bare Cu(111), pentakis(dimethylamido)tantalum adsorbed on a full inhibitor layer of acetylacetone (enol) (bound by Hacac → C5H7O2* + ½ H2; 2.7 per nm²), less one molecule per cell,, 1.48 nm² cell, gas at 10 Pa by transition-state theory on rev-vdW-DF2//r2SCAN+rVV10 (remark: not checked against measurements; with estimated vibrations) → log10 of the equilibrium fractional coverage by the intact molecule at 250 °C, ignoring reactions -8.9
reduced-density amorphous SiO₂, reaction Si-O + HF → Si-F + H-O of one molecule with one Si-O bond, for cleavage of one 1.61 Å bond selected for a low transition-state energy, where the attacked Si has 4 O neighbors and the departing O has 2 Si neighbors, with an Si–O–Si angle of 125° by r2SCAN on r2SCAN+rVV10 geometries (remark: the same calculation in r2SCAN+rVV10 missed its lab check on reaction energies; the glass is a bond-switching model) → overall reaction energy from the free gas molecule and guest-free glass to the product (negative if downhill) -0.28 eV
hexagonal 2H-MoSe₂ (P63/mmc) with Se sites 1% occupied by As (3.2×10²⁰ dopants/cm³), layered bulk, neutral dopants in a periodic supercell, undoped r2SCAN+rVV10 lattice parameters, without SOC by TASK on r2SCAN+rVV10 geometries (remark: not checked against measurements) → hole Fermi energy measured down from the top of the valence band 0.166 eV, height of the conduction-band minimum (CBM) above the Fermi energy 1.355 eV
low-density amorphous InGaZnO₄ (5.24 g/cm³), In atom (bonded to 5 O; 2.76 Å from the defect) at interstitial H (charge +1; as a hydroxyl; nearest metals In at 2.8 Å, Zn at 2.9 Å, In at 3.0 Å, Zn at 3.0 Å and In at 3.1 Å) by LAK on r2SCAN geometries (remark: such values missed their lab check, which had only other elements; a learned potential made the glass; includes a lasting rearrangement of the glass) → C_Q (e²qQ/h) of ¹¹⁵In 179 MHz
wurtzite-structure Ga₀.₇₅Sc₀.₂₅N with 12.5% of its cation sites occupied by B, no applied stress, one SQS realization with cell contents Ga₃₀Sc₁₂B₆N₄₈, uniformly poled (one domain) by HSE06 (remark: the same calculation in r2SCAN+rVV10 missed its lab check) → piezoelectric coefficient d33 12.6 pm/V, piezoelectric coefficient d31 -4.7 pm/V, piezoelectric coefficient d15 -2.0 pm/V, d33,f with in-plane substrate clamping, along c 8.15 pm/V
wurtzite GaN (space group P6₃mc), N–N defect pair (Nᵢ–Nᵢ), lowest-energy configuration for each charge state by DD-r2SCAN (remark: not checked against measurements) → min eig(P_ij), elastic dipole tensor, q = +1, E_F − E_VBM = 0 (positive for expansion) 9.2 eV, middle eigenvalue of the elastic dipole tensor, charge state +1, E_F at the valence band maximum (positive for lattice expansion) 20.4 eV, largest elastic dipole eigenvalue at charge +1, Fermi energy at the valence-band maximum (positive if the lattice expands) 45.8 eV
CCHCHCHC(C)CHC(a) → CCHC(C)CHCHCC(a) + H(a) on the Ru(0001) surface with a preadsorbed oxygen density of 3.9 atoms/nm², in-plane cell area 1.02 nm² by RPBE//rev-vdW-DF2 → energy barrier for the surface reaction from the adsorbed initial state 1.78 eV, E_TS(covered) − E_TS(clean), both relative to the gas phase 1.44 eV
splitting of CHC* into CH* and C* on Al-terminated θ-CuAl₂(001) by rev-vdW-DF2 (remark: this method missed its lab check; the surface itself rearranges) → energy barrier for the surface reaction from the adsorbed initial state 0.93 eV
C (space group Fd-3m), Al on C's site by r2SCAN with HSE06 band edges (remark: this method missed its lab check on levels) → no-phonon line energy for electron trapping by the defect in charge state 0 4.06 eV, Franck–Condon shift for electron capture at charge 0 0.12 eV, average phonon energy for electron capture in charge state 0 147 meV, Huang–Rhys factor (lower bound) for electron capture in the 0 charge state 0.8, classical electron capture barrier ΔE_b (initial charge 0) 31.31 eV, luminescence band width at 300 K for capture of an electron by the defect with charge 0 0.32 eV
gaseous Cu(hfac)(vtms), name: (hexafluoroacetylacetonato)(vinyltrimethylsilane)copper by B2GP-PLYP-D3(BJ)//ωB97X-D3(BJ) (remark: not checked against measurements; the double hybrid and the other functionals disagree) → vertical ionisation energy (VIE) 9.85 eV, AIE 9.06 eV
CHCCCH adsorbate on Mo(321) by RPBE//rev-vdW-DF2 (remark: the same calculation in rev-vdW-DF2 missed its lab check on binding energies) → harmonic-oscillator adsorption free energy at 10 Pa, 200 °C -3.16 eV, harmonic-oscillator adsorption free energy at 10 Pa, 300 °C -2.87 eV, harmonic-oscillator adsorption free energy at 10 Pa, 400 °C -2.59 eV
cubic CoSi (space group P2₁3), Si self-interstitial (Siᵢ), most favourable hollow-site position identified, excluding dumbbell configurations by RPBE + dilute-defect thermodynamics (remark: not checked against measurements) → apparent activation energy of defect formation at 300 °C in the perfectly stoichiometric compound 6.34 eV, effective defect formation energy E_f,eff from the local Arrhenius slope of concentration at 300 °C, off-stoichiometric with 0.2 at.% excess Co 6.91 eV, effective defect formation energy E_f,eff from the local Arrhenius slope of concentration at 300 °C, off-stoichiometric with 0.2 at.% excess Si 5.20 eV
bare alpha-Al₂O₃ (0001), Hf atom (bonded to 4 N, and to 3 O of the surface) of intact adsorbed Hf(NEtMe)4, θ = 0.73 nm⁻² by PBEsol ΔSCF on r2SCAN+rVV10 geometries (remark: not checked against measurements; less sure for a transition metal in a compound) → Hf 4f7/2 binding energy minus that of Hf coordinated to 4 N in gas-phase TEMAHf 1.72 eV
Al(CH3)2Cl adsorbed on Al/Sc-terminated Al3Sc(111) by rev-vdW-DF2 (remark: some starts fell apart, so it may be short-lived) → nearest-neighbor distance from adsorbate Al to surface Al 2.93 Å, shortest interfacial Al–Sc bond, adsorbate Al to surface Sc 3.22 Å, shortest interfacial Cl–Sc bond, adsorbate Cl to surface Sc 2.55 Å, length of the Al–C bond in the adsorbed state 1.98 Å, length of the Al–Cl bond in the adsorbed state 2.29 Å
cubic Sc₂O₃ (space group Ia3̄), F on the O site (FO), lowest-energy configuration for each charge state by HSE06 (remark: not checked against measurements) → change in charged-state formation energy at E_F = VBM, q = -1, hydrostatic ΔV/V = -1.5% 122 meV, change in charged-state formation energy at E_F = VBM, q = -1, hydrostatic ΔV/V = +1.5% -125 meV, strain-induced change in formation energy of the defect in charge state -1 with the Fermi level at the valence band maximum, most favourable orientation, (001) biaxial strain of -2% 97 meV, strain-induced change in formation energy of the defect in charge state -1 with the Fermi level at the valence band maximum, most favourable orientation, (001) biaxial strain of +2% -300 meV, E_form(ε = -1%) − E_form(ε = 0), uniaxial σ ∥ [110], q = -1, E_F = E_V, lowest-energy orientation -4 meV, E_form(ε = +1%) − E_form(ε = 0), uniaxial σ ∥ [110], q = -1, E_F = E_V, lowest-energy orientation -74 meV
CH₂NH₂ adsorption on Si-terminated MnP-type RhSi(011), axes ordered b < a < c by RPBE//rev-vdW-DF2 (remark: the same calculation in rev-vdW-DF2 missed its lab check) → formation energy w.r.t. CH₄(g) + NH₃(g) + H₂(g) 1.22 eV